Computed values

Task: estimate the PBE+U result for the barium gadolinium manganese oxide BaGdMn4O7 (Cmc21).
Answer: V/N 15.4 Å^3/atom

Task: estimate the r2SCAN+D3(BJ) result for the zirconium molybdenum oxide ZrMo2O8 (C2/m) (+1.6% uniaxial strain along [001]).
Answer: effective mass of electrons 1.01 m_e